With r²SCAN, we obtain for MgTaO$_3$ (P-3c1, trigonal) a density of 7.80 g/cm^3, an energy relative to the most stable decomposition products of 50 meV/atom and an atomisation energy per atom of 6.58 eV/atom. With r2SCAN+rVV10, we obtain for TiTa$_2$O$_7$ (P2$_1$/c, monoclinic) (spin polarisation off) a density of 7.63 g/cm^3 and an atomisation energy per atom of 7.35 eV/atom. With r²SCAN, we obtain for Sc$_3$GaN$_4$ (P2/m, monoclinic) a formation energy of -1.65 eV/atom. With r2SCAN+rVV10, we obtain for CaV$_2$O$_6$ (calcium metavanadate) (Cmce, orthorhombic) a density of 3.18 g/cm^3, an energy relative to the most stable decomposition products of 6 meV/atom and an atomisation energy per atom of 6.06 eV/atom. Calculations on MnIrB (Pmc2$_1$, orthorhombic) with r²SCAN yield a V/N of 11.5 Å^3/atom. Calculations on Ba2Sr2Mn2TaSbO11F (I41) with HSE yield a calculated energy gap of 1.54 eV. Calculations on BaTiAs$_2$ (R-3m, rhombohedral) with r²SCAN yield a V/N of 24.9 Å^3/atom. Calculations on Mg$_2$AuF$_6$ (P4$_2$/mnm, tetragonal) with r²SCAN yield a total magnetic moment per atom of 0.00 μ_B/atom.